First-principles data

RPBE//rev-vdW-DF2 gives CH3OH adsorbed on Rh(111) precovered with 1.9 (MeCp) per nm² (1.57 nm² cell) (remark: the same calculation in rev-vdW-DF2 missed its lab check on clean surfaces; the clean surface's cell may differ in width; it binds differently on the clean surface) an E$_{ads}$ − E$_{ads}$(clean surface), positive if weaker of 0.13 eV.
r2SCAN+rVV10//rev-vdW-DF2 gives TaBr$_{5}$ on TaSi$_{2}$(10-12) with Si termination and an H precoverage of 13.8 per nm² (1.53 nm² cell) (remark: the same calculation in rev-vdW-DF2 missed its lab check on clean surfaces; it may split as it lands; an adsorbed state may be short-lived; the clean surface was searched harder than the layer; it binds differently on the clean surface) an E$_{ads}$ − E$_{ads}$(clean surface), positive if weaker of 1.06 eV.
RPBE//rev-vdW-DF2 predicts that CH$_{2}$OH* on hfac-precovered Ru(0001) (1.3 hfac/nm²) (1.59 nm² cell, hfac: hexafluoroacetylacetonate) (remark: the same calculation in rev-vdW-DF2 missed its lab check on clean surfaces; the clean surface's cell may differ in width) has an E$_{ads}$ − E$_{ads}$(clean surface), positive if weaker of -0.22 eV.
optB88-vdW//rev-vdW-DF2 predicts that (CH3)2NNH2 adsorbed on the Mo(110) surface with 2.3 preadsorbed acetylacetonate ligands per nm² (1.75 nm² cell, acac: acetylacetonate) (remark: the same calculation in rev-vdW-DF2 missed its lab check on clean surfaces; the layer has a lower arrangement that the search missed; the clean surface's cell may differ in width) has an E$_{ads}$ − E$_{ads}$(clean surface), positive if weaker of 0.62 eV.
RPBE//rev-vdW-DF2 gives CH$_{4}$ on Al$_{3}$Ta(110) with Al termination and an Ta precoverage of 17.9 per nm² (1.4 nm² cell) (remark: the same calculation in rev-vdW-DF2 missed its lab check on clean surfaces; it binds differently on the clean surface) an E$_{ads}$ − E$_{ads}$(clean surface), positive if weaker of -0.01 eV.
rev-vdW-DF2 predicts that SiH$_{3}$N(CH$_{3}$)$_{2}$ on CoSi$_{2}$(111) with Si termination and an Co precoverage of 5.4 per nm² (1.12 nm² cell) (remark: this method missed its lab check on clean surfaces; an adsorbed state may be short-lived; it may split as it lands; it binds differently on the clean surface) has an E$_{ads}$ − E$_{ads}$(clean surface), positive if weaker of -1.97 eV.
rev-vdW-DF2 predicts that CH$_{3}$OH on Cp-precovered Ir(211) (1.6 Cp/nm²) (1.82 nm² cell) (remark: this method missed its lab check on clean surfaces; the clean surface's cell may differ in width) has an E$_{ads}$ − E$_{ads}$(clean surface), positive if weaker of 0.12 eV.
r2SCAN+rVV10//rev-vdW-DF2 gives CH3 adsorbed on Co/Si-terminated CoSi(100) precovered with 1.9 (Cp) per nm² (1.56 nm² cell) (remark: the same calculation in rev-vdW-DF2 missed its lab check on clean surfaces; the slab's lower magnetic state isn't used; the clean surface's cell may differ in width) an E$_{ads}$ − E$_{ads}$(clean surface), positive if weaker of 0.06 eV.